DFT results

crystal & symmetry & theory & remark & result \\
\hline
C2 Ta1 Ti1 & P6_3/mmc, no. 194 & DFT-r2SCAN & - & density 9.89 g/cm³; energy above competing phases 103 meV/atom; cohesive energy 7.75 eV/atom; states at Fermi level 0.45 per eV per atom \\
Ga2 O6 Sr3 & I4/mmm, no. 139 & DFT-HSE06 & - & net magnetic moment 0.00 μB per atom \\
Al2SbAs & Pmc21 & the study of doping limits (r²SCAN+rVV10, against HSE06's band edges) & - & p-type doping limit above the valence-band top -0.83 eV; n-type doping limit below the conduction-band bottom -0.29 eV \\
Ga1 Pd4 Pt4 & I4/mmm, no. 139 & DFT-r2SCAN & - & bulk modulus 218 GPa \\
S35 Tc1 W18 & P3m1, no. 156 & r²SCAN+rVV10 & the magnetic order is undecided & net magnetic moment 0.06 μB per atom \\
Ba1 O9 Ra3 Sr1 & P4/nmm, no. 129 & DFT-r2SCAN & - & density 7.00 g/cm³; energy above competing phases 25 meV/atom; cohesive energy 4.52 eV/atom \\
HfOsIrAl & F-43m & DFT-r2SCAN & - & volume 15.4 Å³ per atom \\
Al1 O4 Re1 & P2/c, no. 13 & DFT-r2SCAN & - & theoretical least direct gap 0.34 eV; theoretical band gap with spin-orbit coupling 0.20 eV \\